Computed values

According to r2SCAN+rVV10, BiVSe4 (P3m1) has an electronic density of states near the Fermi level (within about 0.2 eV) of 0.767 states/eV per atom, a spin polarisation near the Fermi level of 42.09 % and a largest on-site spin moment of 1.567 μ_B. According to DFT (PBEsol), D023 HfAl3 (I4/mmm) (+3% biaxial strain in the (110) plane) has an electronic density of states near the Fermi level (within about 0.2 eV) of 0.278 states/eV per atom, an elastic strain energy of 23.83 meV atom⁻¹ and a ⟨σ$_∥$⟩ (tension positive) of 7.138 GPa. At the DFT (PBEsol) level, the Ta-Ni-Ga compound TaNiGa$_2$ (I4/mmm) (with the lattice vectors of TaNiAl$_2$) shows an electronic density of states near the Fermi level (within about 0.2 eV) of 1.054 states/eV per atom, a ⟨v$_F$⟩ of 2.419 10⁵ m/s and a largest on-site spin moment of 0.000 μ_B. According to DFT (PBEsol), PtTl4 (Im-3m) (at 2 GPa) has an electronic density of states near the Fermi level (within about 0.2 eV) of 0.579 states/eV per atom. According to PW91, delta-tungsten mononitride ((0001) plane strained biaxially by -2.25%) has an electronic density of states near the Fermi level (within about 0.2 eV) of 0.498 states/eV per atom and a ⟨v$_F$⟩ of 7.368 10⁵ m/s. According to DFT (PBEsol), Hf$_2$ZrCN (R3m) (under biaxial strain of -1.5% in the (0001) plane, other dimensions fixed) has an electronic density of states near the Fermi level (within about 0.2 eV) of 0.680 states/eV per atom, an elastic strain energy of 8.587 meV atom⁻¹ and a ⟨σ$_∥$⟩ (tension positive) of -6.647 GPa. At the DFT (PBEsol) level, the Sr-Hg-Cd-Al compound Sr$_2$Hg$_4$CdAl (R$\bar{3}$m) shows an electronic density of states near the Fermi level (within about 0.2 eV) of 0.426 states/eV per atom. At the DFT (PBE) level, the indium lead silicide InPbSi (P6$_3$/mmc) (under an applied pressure of 1.5 GPa) shows an electronic density of states near the Fermi level (within about 0.2 eV) of 0.446 states/eV per atom. At the DFT (PBE) level, Pt$_2$GeSi (Pmn2$_1$) (under an applied pressure of 5 GPa) shows an electronic density of states near the Fermi level (within about 0.2 eV) of 0.240 states/eV per atom. According to r2SCAN meta-GGA, the Ta-Nb-Co compound TaNbCo$_6$ (P$\bar{6}$m2) (under uniaxial strain of -2.4% in the [0001] direction) has an electronic density of states near the Fermi level (within about 0.2 eV) of 0.854 states/eV per atom, an elastic strain energy of 9.034 meV atom⁻¹ and a longitudinal stress in uniaxial tension (+) or compression (−) of -10.38 GPa. According to SCAN, PbSi$_3$Ge$_4$ (P$\bar{4}$m2) (remark: doubtful) has an electronic density of states near the Fermi level (within about 0.2 eV) of 0.025 states/eV per atom. At the r2SCAN meta-GGA level, the Pd-Co-Ni compound PdCo$_2$Ni (P4/mmm) shows an electronic density of states near the Fermi level (within about 0.2 eV) of 0.807 states/eV per atom, a ⟨v$_F$⟩ of 3.839 10⁵ m/s, a spin polarisation near the Fermi level of -64.52 % and a largest on-site spin moment of 2.007 μ_B. At the DFT (PBEsol) level, In2GaN2Sb (P3m1) shows an electronic density of states near the Fermi level (within about 0.2 eV) of 0.210 states/eV per atom. According to DFT (PBE), NiAs-type iron telluride has an electronic density of states near the Fermi level (within about 0.2 eV) of 1.002 states/eV per atom, a ⟨v$_F$⟩ of 2.715 10⁵ m/s, a spin polarisation near the Fermi level of -34.03 % and a largest on-site spin moment of 1.935 μ_B. In the lab, FeTe (P4/nmm) shows an ordered moment of 2 μB (for Fe, approximate, slightly off-stoichiometric). According to rev-vdW-DF2, GeGa$_2$Te$_4$ (R$\bar{3}$m) (under uniaxial strain of +3% in the [0001] direction) has an electronic density of states near the Fermi level (within about 0.2 eV) of 0.385 states/eV per atom and an elastic strain energy of 1.451 meV atom⁻¹. At the TPSS level, the titanium tantalum silicide TiTaSi$_2$ (P$\bar{6}$m2) (shear strain of +3.38% between the [11$\bar{2}$0] and [0001] directions) shows an electronic density of states near the Fermi level (within about 0.2 eV) of 0.427 states/eV per atom and a ⟨v$_F$⟩ of 6.506 10⁵ m/s. At the r2SCAN+rVV10 level, GeSn$_2$C$_2$ (Imm2) (under an applied pressure of 1 GPa) (remark: doubtful: the average over energy may be far from the value at the Fermi level itself, and can even change the other way) shows an electronic density of states near the Fermi level (within about 0.2 eV) of 0.287 states/eV per atom. At the WC level, alpha-iron ((111) plane strained biaxially by +4.5%) shows an electronic density of states near the Fermi level (within about 0.2 eV) of 0.908 states/eV per atom, a ⟨v$_F$⟩ of 4.076 10⁵ m/s, a spin polarisation near the Fermi level of 40.58 % and a largest on-site spin moment of 2.212 μ_B. In experiments on unstrained Fe (Im-3m), the ordered moment is 2.2 μB (for Fe, polarized neutron diffraction). According to SCAN, Pd3Ni3GeSi2 (P-6) has an electronic density of states near the Fermi level (within about 0.2 eV) of 0.255 states/eV per atom. According to DFT (PBEsol), a sheet of MnFeSSe (-2.4% uniaxial strain in its plane, at right angles to a shortest lattice vector) (remark: doubtful) has an electronic density of states near the Fermi level (within about 0.2 eV) of 0.546 states/eV per atom, a spin polarisation near the Fermi level of -24.49 %, a largest on-site spin moment of 2.137 μ_B, an elastic strain energy of 1.634 meV atom⁻¹ and an in-plane uniaxial stress (+ tensile, − compressive) of -0.747 N/m. At the DFT (PBE) level, alpha-Sr2CrO4 (I4/mmm) shows an electronic density of states near the Fermi level (within about 0.2 eV) of 0.395 states/eV per atom, a spin polarisation near the Fermi level of 98.60 % and a largest on-site spin moment of 1.581 μ_B. According to optB88-vdW, fluorite-type SnO2 (Fm-3m) (remark: doubtful) has an electronic density of states near the Fermi level (within about 0.2 eV) of 0.015 states/eV per atom. According to rev-vdW-DF2, Li$_4$Tl$_2$CSe (R$\bar{3}$m) has an electronic density of states near the Fermi level (within about 0.2 eV) of 0.255 states/eV per atom. According to DFT (PBEsol), SnGeSi (P3m1) (remark: doubtful) has an electronic density of states near the Fermi level (within about 0.2 eV) of 0.068 states/eV per atom.